Calculated properties

According to LDA, Hf3Nb3Al2C4 [P-3m1] (+1.5% uniaxial strain along [0001]) has a density of electronic states g(E) within roughly 0.4 eV on either side of the Fermi level of 0.319 states/eV per atom.